Computed values

r2SCAN+U predicts that trigonal copper cobalt chromium oxide (Cu₂CoCrO₄) (P3̄m1) has a Cu RMS displacement per axis at 0 K of 0.046 angstrom, a Co RMS displacement per axis at 0 K of 0.032 angstrom, a Cr RMS displacement per axis at 0 K of 0.035 angstrom and an O RMS displacement per axis at 0 K of 0.048 angstrom.
r2SCAN+U predicts that monoclinic B₂CoO₄ (C2/c) has a Co RMS displacement per axis at 0 K of 0.040 angstrom, a B RMS displacement per axis at 0 K of 0.049 angstrom and an O RMS displacement per axis at 0 K of 0.048 angstrom.
DFT-r2SCAN predicts that trigonal barium niobium oxide (Ba₅Nb₄O₁₅) (P3̄m1) has a Ba RMS displacement per axis at 0 K of 0.036 angstrom, a Nb RMS displacement per axis at 0 K of 0.032 angstrom and an O RMS displacement per axis at 0 K of 0.060 angstrom.
DFT-r2SCAN predicts that monoclinic magnesium zirconium oxide (Mg₂ZrO₄) (C2/m) has a Mg RMS displacement per axis at 0 K of 0.049 angstrom, a Zr RMS displacement per axis at 0 K of 0.034 angstrom and an O RMS displacement per axis at 0 K of 0.055 angstrom.